First-principles data

compound, system, theory, remark, mean reaction energy (from zero up to this coverage) [eV]
Si(111) with top-site H termination (one H per top Si atom) and 0.9 I per nm² substituted for H, "reaction H(surface) + 1/2 I2(g) → I(surface) + 1/2 H2(g), surface unit cell of 1.15 nm²", r²SCAN+rVV10, this method missed its lab check on metals, -1.05